First-principles data

[r²SCAN+U+rVV10] F6 Hg3 O2 V1 (space group R-3m) (remark: the magnetic order is undecided): maximum atomic magnetic moment μ_max = 0.79 μB, μ_0M_s = 0.07 T, magnetic energy difference ΔE = E_other − E_FM (lowest-energy other order) = 0.0 meV per magnetic atom
[DFT (r2SCAN)] F6 Li1 Sb1 (space group R-3): shear modulus = 20.2 GPa, Young's modulus = 44 GPa
[DFT-PBE] vanadium molybdenum carbide V2Mo3C5 (space group P6_3/mmc): cell volume per atom = 10 Å³ per atom
[DFT-PBE] CsPb (space group C2/c): crystal density = 5.28 g cm⁻³, ΔE vs. competing phases = 9 meV/atom, atomization energy per atom = 2.08 eV atom⁻¹